DFT results

According to r2SCAN, the Ta3NbO6 (001) surface (P-1) has a surface energy γ of 1.1 J/m2.
According to r2SCAN, the Rh6Sn5Bi (0001) surface (P31m) (another cut) has a surface energy γ of 1.2 J/m2.